Simulation summary

## Ba2Pb4TiO8 (space group I4/mmm)
DFT (r2SCAN) results
strong-absorption onset (α = 10 μm⁻¹): 2.572 eV
reflectance (589 nm): 24.43 %
n(589 nm): 2.911
extinction coefficient at 589 nm: 0.336
n(193 nm): 1.818
extinction coefficient at 193 nm: 1.413

## rhombohedral ordered Cd0.75Hg0.25S (space group R3m), (11-20) in-plane biaxial strain of +2%
DFT (r2SCAN) results
strong-absorption onset (α = 10 μm⁻¹): 2.558 eV
reflectance (589 nm): 20.08 %
n(589 nm): 2.585
extinction coefficient at 589 nm: 0.294
n(193 nm): 2.200
extinction coefficient at 193 nm: 1.687

## tetragonal ordered AlSb0.5P0.5 (space group I-42d), under 2 GPa pressure
DFT (r2SCAN) results
strong-absorption onset (α = 10 μm⁻¹): 2.688 eV
reflectance (589 nm): 30.31 %
n(589 nm): 3.439
extinction coefficient at 589 nm: 0.186
n(193 nm): 1.303
extinction coefficient at 193 nm: 2.551

## rhombohedral Ba2BiO6Ta
revTPSS results
strong-absorption onset (α = 10 μm⁻¹): 3.251 eV
reflectance (589 nm): 18.84 %
n(589 nm): 2.534
extinction coefficient at 589 nm: 0.000
n(193 nm): 1.839
extinction coefficient at 193 nm: 1.388

## Zn8S5Se2Te (space group P3m1), -1.5% biaxial strain in the (0001) plane
DFT-PBEsol results
strong-absorption onset (α = 10 μm⁻¹): 3.045 eV
reflectance (589 nm): 24.54 %
n(589 nm): 2.958
extinction coefficient at 589 nm: 0.118
n(193 nm): 1.974
extinction coefficient at 193 nm: 2.343

## tetragonal O8SnTi2Zr (space group P422)
DFT (r2SCAN) results
strong-absorption onset (α = 10 μm⁻¹): 3.898 eV
reflectance (589 nm): 19.06 %
n(589 nm): 2.548
extinction coefficient at 589 nm: 0.061
n(193 nm): 2.685
extinction coefficient at 193 nm: 1.694

## downeyite (O2Se), uniaxially strained by -2.4% along [100]
PBE0 results
strong-absorption onset (α = 10 μm⁻¹): 6.155 eV
reflectance (589 nm): 10.42 %
n(589 nm): 1.953
extinction coefficient at 589 nm: 0.000
n(193 nm): 2.907
extinction coefficient at 193 nm: 0.429
measured: unstrained O2Se (P42/mbc): refractive index = 1.76 (at 589 nm)

## Mg2SnSiN4 (space group I-42m), +0.5% uniaxial strain along [001]
DFT (r2SCAN) results
strong-absorption onset (α = 10 μm⁻¹): 3.865 eV
reflectance (589 nm): 16.29 %
n(589 nm): 2.354
extinction coefficient at 589 nm: 0.000
n(193 nm): 2.291
extinction coefficient at 193 nm: 1.034

## monoclinic HI3 (space group P21/m)
HSE06+D3(BJ) results
strong-absorption onset (α = 10 μm⁻¹): 2.386 eV
reflectance (589 nm): 21.81 %
n(589 nm): 2.722
extinction coefficient at 589 nm: 0.266
n(193 nm): 1.917
extinction coefficient at 193 nm: 0.541

## rhombohedral AsO8PSr2Zn (space group R3m)
DFT (r2SCAN) results
strong-absorption onset (α = 10 μm⁻¹): 4.608 eV
reflectance (589 nm): 9.270 %
n(589 nm): 1.875
extinction coefficient at 589 nm: 0.000
n(193 nm): 2.127
extinction coefficient at 193 nm: 0.308

## chalcopyrite AgAlSe2 (space group I-42d), -1.6% uniaxial strain along [110]
DFT-PBEsol results
strong-absorption onset (α = 10 μm⁻¹): 2.655 eV
reflectance (589 nm): 26.26 %
n(589 nm): 3.085
extinction coefficient at 589 nm: 0.218
n(193 nm): 2.046
extinction coefficient at 193 nm: 2.089
measured: unstrained AgAlSe2 (chalcopyrite, I-42d): refractive index = 2.47

## rhombohedral CoNiSi3V (space group R3m), uniaxial [1-100] strain of +2.25%, laterally clamped
hybrid DFT (HSE06) results
strong-absorption onset (α = 10 μm⁻¹): 1.485 eV
reflectance (589 nm): 53.09 %
n(589 nm): 4.883
extinction coefficient at 589 nm: 2.651
n(193 nm): 1.887
extinction coefficient at 193 nm: 2.690

## beta-GaSe (space group P63/mmc), +1% uniaxial strain along [0001], other dimensions held
rev-vdW-DF2 results
strong-absorption onset (α = 10 μm⁻¹): 2.662 eV
reflectance (589 nm): 30.18 %
n(589 nm): 3.430
extinction coefficient at 589 nm: 0.166
n(193 nm): 2.087
extinction coefficient at 193 nm: 2.530
measured: unstrained GaSe (phase not stated): refractive index = 2.6 (mid-infrared)

## tetragonal Br6Cs2HgPd (space group I4/mmm)
DD-r2SCANH results
strong-absorption onset (α = 10 μm⁻¹): 2.675 eV
reflectance (589 nm): 16.23 %
n(589 nm): 2.349
extinction coefficient at 589 nm: 0.000
n(193 nm): 1.497
extinction coefficient at 193 nm: 0.275

## tetragonal Bi2Ca5O2 (space group P4/mmm), (001) in-plane biaxial strain of +3.6%
RS-DDH results
strong-absorption onset (α = 10 μm⁻¹): 2.034 eV
reflectance (589 nm): 30.27 %
n(589 nm): 3.348
extinction coefficient at 589 nm: 0.550
n(193 nm): 1.238
extinction coefficient at 193 nm: 1.749

## ScAl6GaN8 (space group P3m1), +1.2% uniaxial strain along [0001]
DFT-PBEsol results
strong-absorption onset (α = 10 μm⁻¹): 3.827 eV
reflectance (589 nm): 17.07 %
n(589 nm): 2.408
extinction coefficient at 589 nm: 0.000
n(193 nm): 2.832
extinction coefficient at 193 nm: 1.314

## α-quartz SiO2 (space group P3221), +3.6% shear strain between [11-20] and [0001]
LAK results
strong-absorption onset (α = 10 μm⁻¹): 8.400 eV
reflectance (589 nm): 4.490 %
n(589 nm): 1.538
extinction coefficient at 589 nm: 0.000
n(193 nm): 1.662
extinction coefficient at 193 nm: 0.000
measured: unstrained SiO2 (quartz, P3121): refractive index = 1.553 (at 589.3 nm, 293 K)

## tetragonal AuCl6CuK2 (space group I4/mmm)
hybrid DFT (HSE06) results
strong-absorption onset (α = 10 μm⁻¹): 0.705 eV
n(589 nm): 0.964
extinction coefficient at 589 nm: 1.795
n(193 nm): 1.568
extinction coefficient at 193 nm: 0.349

## Cs2MgZnAg2S4 (space group C222)
MGGAC results
strong-absorption onset (α = 10 μm⁻¹): 3.933 eV
reflectance (589 nm): 13.48 %
n(589 nm): 2.161
extinction coefficient at 589 nm: 0.000
n(193 nm): 1.774
extinction coefficient at 193 nm: 1.286

## monoclinic As2BaGeO8 (space group C2/m), (001) in-plane biaxial strain of -0.8%
DFT-PBEsol results
strong-absorption onset (α = 10 μm⁻¹): 4.494 eV
reflectance (589 nm): 10.79 %
n(589 nm): 1.978
extinction coefficient at 589 nm: 0.000
n(193 nm): 2.075
extinction coefficient at 193 nm: 0.638

## monoclinic HfMo4O16Zr (space group C2), (001) in-plane biaxial strain of +1%
GW (G0W0@r2SCAN) results
strong-absorption onset (α = 10 μm⁻¹): 4.970 eV
reflectance (589 nm): 14.07 %
n(589 nm): 2.201
extinction coefficient at 589 nm: 0.000
n(193 nm): 2.689
extinction coefficient at 193 nm: 1.497

## orthorhombic InKS2 (space group Pna21)
DFT-PBEsol results
strong-absorption onset (α = 10 μm⁻¹): 2.958 eV
reflectance (589 nm): 20.10 %
n(589 nm): 2.625
extinction coefficient at 589 nm: 0.022
n(193 nm): 1.638
extinction coefficient at 193 nm: 1.725

## trigonal Al6AsNP4 (space group P3m1), under 6 GPa pressure
MS1 results
strong-absorption onset (α = 10 μm⁻¹): 3.827 eV
reflectance (589 nm): 23.89 %
n(589 nm): 2.911
extinction coefficient at 589 nm: 0.067
n(193 nm): 2.057
extinction coefficient at 193 nm: 2.764

## triclinic Ga2S2SeTeZn (space group P1)
SCAN results
strong-absorption onset (α = 10 μm⁻¹): 2.729 eV
reflectance (589 nm): 25.83 %
n(589 nm): 3.063
extinction coefficient at 589 nm: 0.101
n(193 nm): 2.131
extinction coefficient at 193 nm: 2.147

## rhombohedral Ga2O6SnZn (space group R3)
DFT (r2SCAN) results
strong-absorption onset (α = 10 μm⁻¹): 4.186 eV
reflectance (589 nm): 11.98 %
n(589 nm): 2.059
extinction coefficient at 589 nm: 0.000
n(193 nm): 2.333
extinction coefficient at 193 nm: 0.472

## Mg6Cd2Zn4Te3Se9 (space group Pm)
DFT-PBEsol results
strong-absorption onset (α = 10 μm⁻¹): 2.716 eV
reflectance (589 nm): 23.46 %
n(589 nm): 2.863
extinction coefficient at 589 nm: 0.200
n(193 nm): 1.996
extinction coefficient at 193 nm: 2.037

## tetragonal CaCdMo2O8 (space group I-4), at the lattice parameters of SrCaMo2O8
r2SCAN50 results
strong-absorption onset (α = 10 μm⁻¹): 8.152 eV
reflectance (589 nm): 8.913 %
n(589 nm): 1.851
extinction coefficient at 589 nm: 0.000
n(193 nm): 2.112
extinction coefficient at 193 nm: 0.000

## beta-Zn2P2O7 (space group C2/m)
DFT (r2SCAN) results
strong-absorption onset (α = 10 μm⁻¹): 6.845 eV
reflectance (589 nm): 7.175 %
n(589 nm): 1.732
extinction coefficient at 589 nm: 0.000
n(193 nm): 2.035
extinction coefficient at 193 nm: 0.092

## trigonal BaPb2Te3 (space group P-3m1), (0001) in-plane biaxial strain of -0.5%
DFT (LDA) results
strong-absorption onset (α = 10 μm⁻¹): 1.780 eV
reflectance (589 nm): 53.41 %
n(589 nm): 5.913
extinction coefficient at 589 nm: 1.726
n(193 nm): 1.390
extinction coefficient at 193 nm: 1.293

## orthorhombic AlCuHg2Te4 (space group Pmn21), uniaxially strained by -3% along [100]
evGW@r2SCAN results
strong-absorption onset (α = 10 μm⁻¹): 1.934 eV
reflectance (589 nm): 37.29 %
n(589 nm): 3.930
extinction coefficient at 589 nm: 0.874
n(193 nm): 1.556
extinction coefficient at 193 nm: 2.085

## rhombohedral BrPbSbSr (space group R3m)
MS0 results
strong-absorption onset (α = 10 μm⁻¹): 1.748 eV
reflectance (589 nm): 33.90 %
n(589 nm): 3.623
extinction coefficient at 589 nm: 0.744
n(193 nm): 0.858
extinction coefficient at 193 nm: 1.168

## As4GeS8 (space group F-43m)
hybrid DFT (HSE06) results
strong-absorption onset (α = 10 μm⁻¹): 2.319 eV
reflectance (589 nm): 34.49 %
n(589 nm): 3.843
extinction coefficient at 589 nm: 0.099
n(193 nm): 1.768
extinction coefficient at 193 nm: 1.822